crystal, system, method, remark, result
a free-standing (011) film of 8 cation layers cut from polar orthorhombic (Pca21) ZrO2, "polar axis c, 1×2 cell, with 1 × (OH⁻ added on the positive face and H⁺ added on the negative face) per 76 Å² cell", r2SCAN+rVV10, not checked against measurements, cation sublattice layer spacing L1–L2 (L1 at the positive face of the polarization P) 1.295 Å; cation sublattice layer spacing L2–L3 (L1 at the positive face of the polarization P) 2.156 Å; cation sublattice layer spacing L3–L4 (L1 at the positive face of the polarization P) 1.634 Å; cation sublattice layer spacing L4–L5 (L1 at the positive face of the polarization P) 1.927 Å; cation sublattice layer spacing L5–L6 (L1 at the positive face of the polarization P) 1.727 Å; cation sublattice layer spacing L6–L7 (L1 at the positive face of the polarization P) 1.968 Å
"freestanding (111)-oriented Hf0.5Zr0.5O2 thin film 2 cation layers thick, cut from the ferroelectric orthorhombic Pca2_1 phase", "P ∥ c, alternating Hf/Zr planes, unpassivated", r2SCAN+rVV10, not checked against measurements, cation sublattice layer spacing L1–L2 (L1 at the positive face of the polarization P) 2.934 Å
unsupported (110) slab of rutile TiO2 (space group P42/mnm) containing 4 cation layers, "2×1 cell, with 1 × (O replaced by 2 F) on each face per 38 Å² cell", r2SCAN+rVV10, not checked against measurements, "vertical distance from cation layer 1 to cation layer 2, counted from the surface and averaged over the upper and lower faces 3.300 Å; vertical distance from cation layer 2 to cation layer 3, counted from the surface and averaged over the upper and lower faces 3.277 Å"
a free-standing (100) film of 6 cation layers cut from polar orthorhombic (Pca21) HfO2, "polar axis c, at -3% biaxial strain, bare", r2SCAN+rVV10, not checked against measurements, "vertical distance from cation layer 1 to cation layer 2, counted from the surface and averaged over the upper and lower faces 2.717 Å; vertical distance from cation layer 2 to cation layer 3, counted from the surface and averaged over the upper and lower faces 2.689 Å; vertical distance from cation layer 3 to cation layer 4, counted from the surface and averaged over the upper and lower faces 2.681 Å"
(100)-cut slab of θ-Al2O3 (C2/m) with 6 cationic layers and vacuum on both sides, "indices based on a 11.8 × 2.9 × 5.6 Å unit cell, 2×1 supercell, coverage of 2 NH3 per 33 Å² on each side", r2SCAN+rVV10, not checked against measurements, "vertical distance from cation layer 1 to cation layer 2, counted from the surface and averaged over the upper and lower faces 2.845 Å; vertical distance from cation layer 2 to cation layer 3, counted from the surface and averaged over the upper and lower faces 2.855 Å; vertical distance from cation layer 3 to cation layer 4, counted from the surface and averaged over the upper and lower faces 2.842 Å"
"freestanding (210)-oriented film of rocksalt MgO (Fm-3m, 26 cation layers thick)", zero adsorbate coverage, r2SCAN+rVV10, not checked against measurements, "vertical distance from cation layer 1 to cation layer 2, counted from the surface and averaged over the upper and lower faces 0.956 Å; vertical distance from cation layer 2 to cation layer 3, counted from the surface and averaged over the upper and lower faces 0.731 Å; vertical distance from cation layer 3 to cation layer 4, counted from the surface and averaged over the upper and lower faces 1.083 Å; vertical distance from cation layer 4 to cation layer 5, counted from the surface and averaged over the upper and lower faces 0.909 Å; vertical distance from cation layer 5 to cation layer 6, counted from the surface and averaged over the upper and lower faces 0.929 Å; vertical distance from cation layer 6 to cation layer 7, counted from the surface and averaged over the upper and lower faces 0.943 Å"
unsupported (0001) nanosheet of 4 cation layers taken from the wurtzite polymorph of AlN (P6_3mc), "2×2 surface unit cell, area 33 Å², 3 F⁻ added to the positively charged face and an equal number of H⁺ to the negatively charged face", r2SCAN+rVV10, not checked against measurements, cation sublattice layer spacing L1–L2 (L1 at the positive face of the polarization P) 2.493 Å; cation sublattice layer spacing L2–L3 (L1 at the positive face of the polarization P) 2.495 Å; cation sublattice layer spacing L3–L4 (L1 at the positive face of the polarization P) 2.498 Å
a free-standing (101) film of 6 cation layers cut from rutile (P42/mnm) GeO2, "at +2% biaxial strain, bare", r2SCAN+rVV10, not checked against measurements, "vertical distance from cation layer 1 to cation layer 2, counted from the surface and averaged over the upper and lower faces 2.364 Å; vertical distance from cation layer 2 to cation layer 3, counted from the surface and averaged over the upper and lower faces 2.379 Å; vertical distance from cation layer 3 to cation layer 4, counted from the surface and averaged over the upper and lower faces 2.390 Å"
a free-standing (01-11) film of 6 cation layers cut from hexagonal (P-3m1) La2O3, "indexed on a 3.9 × 3.9 × 6.1 Å cell, 2×1 cell, with 1 × (O replaced by 2 F) on each face per 55 Å² cell", r2SCAN+rVV10, not checked against measurements, "vertical distance from cation layer 1 to cation layer 2, counted from the surface and averaged over the upper and lower faces 2.945 Å; vertical distance from cation layer 2 to cation layer 3, counted from the surface and averaged over the upper and lower faces 3.018 Å; vertical distance from cation layer 3 to cation layer 4, counted from the surface and averaged over the upper and lower faces 2.953 Å"